We ran DFT-HSE06 on a (110)-oriented Ta<sub>2</sub>MoMn surface (P4/mmm) (11.0 Å film) and found that its calculated band gap is 0.00 eV. We ran DFT-HSE06 on a film with its surfaces parallel to the (10-10) planes of CaZnPb (about 12 Å thick, with Ga for the outermost Zn) and found that its calculated band gap is 0.00 eV. We ran HSEsol on the (11-20) surface of Sr2CuO2Br (R-3m) (4.0 Å film) and found that its calculated band gap is 2.96 eV. We ran DFT-HSE06 on a (100)-oriented BaCaSb surface (P4/nmm) (4.9 Å film) and found that its calculated band gap is 0.00 eV. We ran DFT-HSE06 on the CaBe2Ge2-type TbIr2Si2 (100) surface (6.1 Å film) and found that its calculated band gap is 0.00 eV. We ran HSE06+D3 on HfSn<sub>2</sub>S<sub>2</sub>Se<sub>4</sub> (C2/m) and found that its calculated band gap is 0.98 eV. We ran optB88-vdW on RhPd<sub>5</sub> (Cmmm) and found that its calculated band gap is 0.00 eV. We ran DD-r2SCANH on Ga<sub>2</sub>AlP<sub>3</sub> (C222) and found that its calculated band gap is 2.38 eV. When a (010)-oriented AgInZrTe<sub>3</sub> surface (P2<sub>1</sub>/m) (6.1 Å film) is calculated with HISS, the calculated band gap is 0.00 eV. We ran HSE03 on the (11-20) surface of InAl3As2Sb2 (P3m1) (8.5 Å film) and found that its calculated band gap is 1.57 eV. When a (11-20)-oriented Ti<sub>6</sub>Ta<sub>2</sub>Mo surface (P-3) (11.8 Å film) is calculated with DFT-PBEsol, the calculated band gap is 0.00 eV. We ran DFT-PBEsol on ScPt<sub>2</sub>Si (Cmcm) and found that its calculated band gap is 0.00 eV. We ran DFT-PBEsol on Cs7NaTe8 (Cm) and found that its calculated band gap is 0.93 eV. When a (010)-oriented Be<sub>2</sub>HgZnS<sub>4</sub> surface (Cm) (9.2 Å film) is calculated with HSEsol, the calculated band gap is 3.12 eV. When a film with its surfaces parallel to the (10-10) planes of Hf<sub>2</sub>Ni<sub>4</sub>ZnGa (about 10 Å thick) is calculated with DFT-PBEsol, the calculated band gap is 0.00 eV. We ran HISS on a (110)-oriented RhCo<sub>4</sub>Ga<sub>5</sub> surface (P4/mmm) (4.1 Å film) and found that its calculated band gap is 0.00 eV. When a (10-10)-oriented LuRhSn surface (P-62m) (13.0 Å film) is calculated with DFT-HSE06, the calculated band gap is 0.00 eV. When a film with its surfaces parallel to the (100) planes of Rb<sub>2</sub>CdF<sub>2</sub>Cl<sub>2</sub> (about 9 Å thick (on the ordered crystal's own axes), with Hg for the outermost Cd) is calculated with HSE12s, the calculated band gap is 4.54 eV. We ran HSE12s on a (100)-oriented Co<sub>2</sub>PtNi surface (I4/mmm) (3.6 Å film) and found that its calculated band gap is 0.00 eV. We ran DFT-HSE06 on a (11-20)-oriented trigonal lithium hexafluorozirconate surface (5.0 Å film) and found that its calculated band gap is 8.72 eV. We ran DFT-PBEsol on the (010) surface of BaAg (Pnma) (9.7 Å film) and found that its calculated band gap is 0.00 eV. We ran HISS on a (010)-oriented Li<sub>3</sub>SbNi<sub>2</sub>O<sub>6</sub> surface (C2/m) (13.4 Å film) and found that its calculated band gap is 4.81 eV. We ran GW (G0W0 from r2SCAN) on InGa<sub>3</sub>P<sub>2</sub>As<sub>2</sub> (Cm) and found that its calculated band gap is 1.55 eV. We ran HISS on a (101)-oriented BaCaPb surface (P4/nmm) (13.3 Å film) (remark: doubtful: the gap is so narrow that the bands may be crossed or inverted) and found that its calculated band gap is 0.05 eV. When a (001)-oriented Pt<sub>3</sub>Cu<sub>4</sub> surface (I4/mmm) (12.1 Å film) is calculated with DFT-HSE06, the calculated band gap is 0.00 eV. We ran r2SCAN+rVV10 on the (10-10) surface of KFeMo2O8 (P-3m1) (4.9 Å film) and found that its calculated band gap is 0.28 eV. We ran HISS on IrPtGe<sub>2</sub> (P2<sub>1</sub>/m) and found that its calculated band gap is 0.00 eV. When MgCdZnTe<sub>3</sub> (Cm) is calculated with r2SCAN+SOC, the calculated band gap is 1.62 eV. We ran DFT-r2SCAN on PtZn (Pmmn) and found that its calculated band gap is 0.00 eV. When Na<sub>4</sub>In<sub>4</sub>AsP<sub>3</sub> (P1) is calculated with DFT-HSE06, the calculated band gap is 0.94 eV. When rutile hafnia is calculated with LAK, the calculated band gap is 4.68 eV. In the lab, HfO2 (phase not stated) shows a band gap of 6.0 eV (gate dielectric). When RbSr2BiO5 (Immm) is calculated with HISS+SOC, the calculated band gap is 3.74 eV.